PBEsol ΔSCF on HSE06 geometries run on amorphous HfO2/amorphous SiO2 heterostructure, Hf atom (bonded to 8 O at 2.03 to 2.80 Å; bonded to the added O; 2.1 Å into the amorphous HfO2 from the interface) at interstitial O (charge -2; 2.8 Å into the amorphous HfO2 from the interface) in a stack (remark: atoms' shifts narrowly missed their lab check; one small model of the interface; includes a wider rearrangement of the stack; atoms move off their sites; the frozen core made Hf's shifts 21% too large in test molecules) finished: core-level Hf 4f binding-energy shift (relative to the same atom without the defect) = -0.78 eV, initial-state part of the Hf 4f shift (relative to the same atom without the defect) = -0.83 eV, final-state (screening) part of the Hf 4f shift (relative to the same atom without the defect) = 0.05 eV